DFT results

Ga8TeSe3S4 (Pm, monoclinic), Ga_Se^× (site 2 of 3), calculated in a cell of 32 atoms | HSE06+D3(BJ) | calculated occupied-unoccupied gap: 0.000 eV
tetragonal SrMoO4, Ru_Sr, 1/4 substitution | HISS | calculated occupied-unoccupied gap: 3.761 eV | total magnetic moment per cell: 4 Bohr magnetons | maximum local spin moment: 3.399 Bohr magnetons
LiTa3O8 (P21/c, monoclinic) | PBEsol | G_Hill: 66.54 GPa | E_VRH: 167.3 GPa | highest Gamma-point phonon wavenumber of the calculated cell: 909.5 cm-1 | ν_VRH: 0.257 | polycrystalline longitudinal elastic wave velocity v_l: 4.972 km/s | transverse acoustic velocity v_T in polycrystalline form: 2.844 km/s
HfPd5Al (P4/mmm) | HSEsol | density of states within about 0.4 eV of the Fermi energy: 0.147 states/eV per atom | G_Hill: 76.01 GPa | E_VRH: 199.9 GPa | elastic stiffness coefficient c11: 258.6 GPa | elastic stiffness coefficient c12: 143.9 GPa | elastic stiffness coefficient c13: 140.2 GPa
Fe2Ni7 (P-31m, trigonal) | EAM (force field) | G_Hill: 99.70 GPa | E_VRH: 259.4 GPa | ν_VRH: 0.301 | polycrystalline longitudinal elastic wave velocity v_l: 6.210 km/s | transverse acoustic velocity v_T in polycrystalline form: 3.315 km/s | elastic Debye temperature θ_D: 501.5 K
hexagonal-diamond Ge (P63/mmc), Ni substituting for Ge, 1 in 48 | TASK (remark: doubtful) | total magnetic moment per cell: 0.250 Bohr magnetons | maximum local spin moment: 0.134 Bohr magnetons
Sr2Au4AgGa3 (C222), neutral Ag-on-Ga antisite (4-fold site), 30-atom cell | r2SCAN | density of states within about 0.4 eV of the Fermi energy: 0.381 states/eV per atom
ScTiPd2 (P4/mmm, tetragonal), Va_Sc^×, calculated in a cell of 32 atoms | vdW-DF3-opt2 | density of states within about 0.4 eV of the Fermi energy: 1.081 states/eV per atom
MgB2GeO6 (R-3, rhombohedral) | r2SCAN | lattice constant a: 4.573 angstrom | c-axis lattice parameter: 14.40 angstrom
CsCaSbCl6 (P312, trigonal), (11-20) slab, 3.5 Å thick film | optPBE-vdW (remark: doubtful: it includes the strain energy of another functional's geometry) | surface energy γ: 0.27 J m⁻²
Al2Si2O7 (P21/c, monoclinic) | mTASK | calculated largest eigenvalue gap in the neighborhood of the Fermi level: 8.332 eV | calculated occupied-unoccupied gap: 8.332 eV
MgPbSnSe3 (P3m1, trigonal) | HSEsol | calculated bandgap: 0.48 eV